DFT results

1. Co$_2$AgCu$_2$ (space group R-3m, no. 166), (0001) in-plane biaxial strain of +2.4%, no out-of-plane cell relaxation: PET-OMat-S (machine-learned potential) ΔE vs. the undeformed cell 15.06 meV per atom, ⟨σ$_∥$⟩ (tension positive) 7.361 GPa
2. Sn$_3$V$_2$O$_8$, 2D sheet, +3.6% in-plane biaxial strain: DFT-PBE calculated minimum vertical band gap 2.164 eV
3. ZrNbN$_2$ (space group P3m1, no. 156), +2.25% [1-100]/[0001] shear strain: DFT (LDA) density of states at the Fermi level 0.806 states/eV per atom, average electron speed at the Fermi level 2.711 10⁵ m/s, ΔE vs. the undeformed cell 0.888 meV per atom, shear component of the stress tensor 0.902 GPa
4. La$_2$FeAlO$_6$ (space group Fm-3m, no. 225), P = 5 GPa: PBEsol+U magnetization M 0.5 μB/atom